Q: What does rev-vdW-DF2//r2SCAN+rVV10 give for the etch step HBr(g) → Br (on 2 Zn) + H (on 1 O) (HBr splitting its H-Br bond, starting over In and O) on amorphous InGaZnO4 with an unpassivated surface (1.16 nm² supercell) (remark: not checked against measurements; one patch of a glass that a learned potential made)?
A: The ΔE from the separated reactants to the product is -2.47 eV.